First-principles data

Within PET-OMat-S (machine-learned potential), TiSiGe (Pm, #6) is found to have an incompressibility of 112 GPa. Within PBEsol, SnSi3CGe3 (Amm2, #38) is found to have an incompressibility of 76 GPa. Within PET-OMAD-S (machine-learned potential), SrPtAuAl5 (Imm2, #44) is found to have an incompressibility of 84 GPa. Ni6AuZn5 (P2/m) was studied in PBEsol, where its incompressibility equals 177 GPa. Within Stillinger-Weber (force field), Zn2SeTe (Cm) is found to have an incompressibility of 74 GPa. Al2B4N5P (R3, #146) was studied in PET-MAD-S 1.6+D3(BJ) (machine-learned potential), where its incompressibility equals 106 GPa. Within PBEsol, LiLuSTe (P3m1) is found to have an incompressibility of 43 GPa. Within PBEsol, SrInAlGe2 (P3m1, #156) is found to have an incompressibility of 52 GPa. MnCo6P4 (P-6m2) was studied in MACE-MPA-0 (machine-learned potential), where its incompressibility equals 217 GPa. Within MACE-MPA-0+D3(BJ) (machine-learned potential), Na5AsO4Te (P4/nmm, #129) is found to have an incompressibility of 33 GPa. Ta3V2C5 (I4/mmm, #139) was studied in PBEsol, where its incompressibility equals 329 GPa. LaPd3Ge (Imma, #74) was studied in PET-MAD-S 1.6 (machine-learned potential), where its incompressibility equals 108 GPa. CaPtAuAl2 (P4/nmm, #129) was studied in PET-OMAD-S (machine-learned potential), where its incompressibility equals 96 GPa. Within PET-MAD-S 1.6 (machine-learned potential), PbCd3S4 (Cm) is found to have an incompressibility of 35 GPa. Within r²SCAN, W2Ru2Cu3Ni (Fmmm, #69) is found to have an incompressibility of 252 GPa. Within SevenNet-l3i5 (machine-learned potential), Ag8Ga (I4/mmm, #139) is found to have an incompressibility of 86 GPa. Cs2Cd2SPo2 (C2/m) was studied in PBEsol, where its incompressibility equals 16 GPa. SrMgPt2Zn (I-4m2, #119) was studied in PBEsol, where its incompressibility equals 88 GPa. Within PBEsol, Pd6AlSn2 (P-62m, #189) is found to have an incompressibility of 154 GPa. Within PBEsol, SrPtAl3 (Fmm2, #42) is found to have an incompressibility of 81 GPa. Within PBEsol, Hf4NbC2N3 (I4mm, #107) is found to have an incompressibility of 279 GPa. ZrCl2Br2 (P2/c, #13) was studied in r2SCAN+D3(BJ), where its incompressibility equals 12 GPa. Mo8Rh4AlNi3 (I4/mmm, #139) was studied in PBEsol, where its incompressibility equals 262 GPa. Hf3GaN (Cmcm) was studied in PBEsol, where its incompressibility equals 170 GPa. quaternary Heusler TiFeCoSn was studied in PBEsol, where its incompressibility equals 194 GPa. GaGeSe (C2/m, #12) was studied in rVV10, where its incompressibility equals 37 GPa. CuSbS (Pnma, #62) was studied in SevenNet-0 (machine-learned potential), where its incompressibility equals 51 GPa. Within r²SCAN, Mg3HfTi2N6 (C2/m) is found to have an incompressibility of 212 GPa. HgZn7S7Te (Pm, #6) was studied in PBEsol, where its incompressibility equals 70 GPa. TlCrVI6 (P312, #149) was studied in PBEsol, where its incompressibility equals 18 GPa. Within PBEsol, SrMgCu2Zn2 (P-3m1, #164) is found to have an incompressibility of 58 GPa. Within SevenNet-0 (machine-learned potential), Au8Ag3In2 (Cmmm) is found to have an incompressibility of 83 GPa.